cubic scandium(III) oxide, V_{Sc}-mediated Zn_{Sc} diffusion, path: the lowest for long-range travel, charge -4
functional: DFT-HSE06
remark: the pair may not be bound; a rival form or path lies close; not checked against measurements
lowest principal value of the migration dipole tensor, P_saddle − ⟨P_ground⟩ with the ground state averaged over its orientations (positive when it dilates the lattice): -7.0 eV
middle eigenvalue of ΔP = P_saddle − ⟨P_ground state⟩, with ⟨ ⟩ the average over orientations (positive for lattice expansion): 2.8 eV
maximum eigenvalue of the elastic dipole difference P_saddle − ⟨P_gs⟩, with ⟨ ⟩ the average over orientations (positive = expansive): 9.3 eV

bromellite (beryllia), Hf hopping between interstitial positions, path: the lowest for long-range travel within one plane, charge +2
functional: DFT-HSE06
remark: a rival form or path lies close; not checked against measurements
lowest principal value of the migration dipole tensor, P_saddle − ⟨P_ground⟩ with the ground state averaged over its orientations (positive when it dilates the lattice): -2.4 eV
middle eigenvalue of ΔP = P_saddle − ⟨P_ground state⟩, with ⟨ ⟩ the average over orientations (positive for lattice expansion): -1.3 eV
maximum eigenvalue of the elastic dipole difference P_saddle − ⟨P_gs⟩, with ⟨ ⟩ the average over orientations (positive = expansive): 20.4 eV

alpha-quartz germanium oxide [P3_121], Al hopping between interstitial positions, path: the lowest for long-range travel along one line, charge +3
functional: DFT-PBEsol
remark: a rival form or path lies close; not checked against measurements
lowest principal value of the migration dipole tensor, P_saddle − ⟨P_ground⟩ with the ground state averaged over its orientations (positive when it dilates the lattice): -3.4 eV
middle eigenvalue of ΔP = P_saddle − ⟨P_ground state⟩, with ⟨ ⟩ the average over orientations (positive for lattice expansion): -0.1 eV
maximum eigenvalue of the elastic dipole difference P_saddle − ⟨P_gs⟩, with ⟨ ⟩ the average over orientations (positive = expansive): 1.4 eV

rutile stannic oxide [P4_2/mnm], Sb hopping between interstitial positions, path: the lowest for long-range travel along one line, charge +3
functional: DD-r2SCAN
remark: not checked against measurements
lowest principal value of the migration dipole tensor, P_saddle − ⟨P_ground⟩ with the ground state averaged over its orientations (positive when it dilates the lattice): -24.0 eV
middle eigenvalue of ΔP = P_saddle − ⟨P_ground state⟩, with ⟨ ⟩ the average over orientations (positive for lattice expansion): 7.4 eV
maximum eigenvalue of the elastic dipole difference P_saddle − ⟨P_gs⟩, with ⟨ ⟩ the average over orientations (positive = expansive): 10.8 eV

zincblende zinc(II) sulfide [F-43m], In hopping between interstitial positions, path: the lowest for long-range travel, charge +1
functional: DFT-HSE06
remark: a rival form or path lies close; not checked against measurements
lowest principal value of the migration dipole tensor, P_saddle − ⟨P_ground⟩ with the ground state averaged over its orientations (positive when it dilates the lattice): -3.4 eV
middle eigenvalue of ΔP = P_saddle − ⟨P_ground state⟩, with ⟨ ⟩ the average over orientations (positive for lattice expansion): -3.0 eV
maximum eigenvalue of the elastic dipole difference P_saddle − ⟨P_gs⟩, with ⟨ ⟩ the average over orientations (positive = expansive): 13.7 eV

cubic yttrium(III) oxide [Ia-3], V_{Y}-mediated Sc_{Y} diffusion, path: the lowest for long-range travel, charge -3
functional: DFT-PBEsol
remark: a rival form or path lies close; not checked against measurements
lowest principal value of the migration dipole tensor, P_saddle − ⟨P_ground⟩ with the ground state averaged over its orientations (positive when it dilates the lattice): 1.4 eV
middle eigenvalue of ΔP = P_saddle − ⟨P_ground state⟩, with ⟨ ⟩ the average over orientations (positive for lattice expansion): 9.5 eV
maximum eigenvalue of the elastic dipole difference P_saddle − ⟨P_gs⟩, with ⟨ ⟩ the average over orientations (positive = expansive): 17.0 eV

periclase (magnesia), V_{Mg}-mediated Be_{Mg} diffusion, path: the lowest for long-range travel, charge -2
functional: DFT-r2SCAN
remark: a rival form or path lies close; not checked against measurements
lowest principal value of the migration dipole tensor, P_saddle − ⟨P_ground⟩ with the ground state averaged over its orientations (positive when it dilates the lattice): -3.3 eV
middle eigenvalue of ΔP = P_saddle − ⟨P_ground state⟩, with ⟨ ⟩ the average over orientations (positive for lattice expansion): 2.1 eV
maximum eigenvalue of the elastic dipole difference P_saddle − ⟨P_gs⟩, with ⟨ ⟩ the average over orientations (positive = expansive): 15.0 eV